DFT results

## Sc2Re3Al in P63/mmc
r²SCAN results
ΔH_f: -0.4 eV atom⁻¹

## tetragonal BaAu2Sn2 in P4/nmm, tetragonal
r²SCAN results
ρ: 9.70 g cm⁻³
E_compound − E_competing phases: -37 meV/atom
cohesive energy E_c: 3.72 eV atom⁻¹
DOS at the Fermi level: 0.43 per eV per atom

## tetragonal NdBi2O4I in P4/mmm, tetragonal
r²SCAN results
ΔH_f: -2.0 eV atom⁻¹

## monoclinic Cs2GeSe3 in C2/m, monoclinic
r2SCAN+rVV10 results
net magnetic moment μ: 0.0 μ_B/atom

## cubic RbBF4 in F-43m, cubic
HSE06 results
calculated E_g^dir: 9.40 eV

## triclinic ordered NaAsSe0.5S1.5 in P1, triclinic
r²SCAN results
ΔH_f: -0.7 eV atom⁻¹

## cadmium dolomite (Mg0.5Cd0.5CO3)
r²SCAN results
shear elastic modulus: 52 GPa
E-modulus: 134 GPa

## ScZrSi3 in Pmmn
r²SCAN results
fraction of incident solar radiation absorbed by a flat surface: 47 %
localized surface plasmon resonance quality factor −ε_1/ε_2 at 633 nm: 0.00
reflectance at 633 nm: 47 %
T_vis (daylight, 10 nm thick film): 25 %
reflectivity difference ΔR between polarisations at λ = 633 nm: 6 points
avg. imaginary dielectric constant from band-to-band transitions (800–2500 nm): 32.2

## orthorhombic PtAu2Al6 in Immm, orthorhombic
r²SCAN results
ρ: 7.78 g cm⁻³
E_compound − E_competing phases: -4 meV/atom
cohesive energy E_c: 4.44 eV atom⁻¹
DOS at the Fermi level: 0.32 per eV per atom

## Hf4C2NCl2 in P-3m1
r2SCAN+rVV10 results
atomic volume: 15 A^3/atom

## tetragonal Cu2GaTe2I in I-4m2, tetragonal
HSE06 results
calculated band-gap energy: 1.1 eV

## rhombohedral CaSn2As2 in R-3m, rhombohedral
rev-vdW-DF2 results
net magnetic moment μ: 0.0 μ_B/atom

## InSbS2 in Pc
r2SCAN, of the electrons alone, at long wavelengths results
index of refraction: 3.398
birefringence: 0.576

## CaCoPt2Si2 in Cmmm
r²SCAN results
ρ: 9.71 g cm⁻³
E_compound − E_competing phases: 53 meV/atom
cohesive energy E_c: 5.41 eV atom⁻¹
DOS at the Fermi level: 0.35 per eV per atom

## rhombohedral HBO2 in R-3m, rhombohedral
r²SCAN results
ρ: 3.30 g cm⁻³
cohesive energy E_c: 4.85 eV atom⁻¹
experiment: HBO2 (cubic, P-43n): density 2.487 g/cm³ (single crystal)

## RbLiSiF6 in F-43m
r²SCAN results
ρ: 3.24 g cm⁻³
E_compound − E_competing phases: 79 meV/atom
cohesive energy E_c: 4.69 eV atom⁻¹

## cubic Sr4Bi3 in I-43d, cubic
r2SCAN+rVV10 results
net magnetic moment μ: 0.0 μ_B/atom

## orthorhombic BaSiSe3 in Cmc21, orthorhombic
r2SCAN+rVV10 results
calculated band-gap energy: 2.0 eV

## Rb2ZnTe2 in Pmmn
r2SCAN+rVV10 results
net magnetic moment μ: 0.0 μ_B/atom

## BaMg4P in Cmcm
r2SCAN, for the best-conducting or the mean polarisation results
lowest plasmon energy ħω_p (highest-conductivity or averaged polarization): 11.43 eV

## SrNiSn3 in I4mm
r²SCAN results
ω_max(Γ) without LO-TO splitting: 216 cm⁻¹
wavenumber of the softest optical phonon: 71 cm⁻¹
ν(Sr) for oscillation in unison with its own images: 97 cm⁻¹

## hexagonal NaNbO2 in P63/mmc, hexagonal
r2SCAN+rVV10 results
ρ: 5.59 g cm⁻³
E_compound − E_competing phases: 57 meV/atom
cohesive energy E_c: 5.86 eV atom⁻¹

## tetragonal BaZnSb8 in P4/nmm, tetragonal
r2SCAN+rVV10 results
width of the photon-energy interval showing hyperbolic behaviour: 0.74 eV
metric chroma (C*): 10
CIELAB L*: 94
a* (+ red, − green): -3
b*: 10
lowest principal plasma energy: 1.06 eV

## tetragonal Li2B4O7 in I41cd, tetragonal
r2SCAN+rVV10 results
frequency of the lowest Γ-point optical mode: 107 cm⁻¹
highest zone-centre vibrational frequency including the LO shift: 1512 cm⁻¹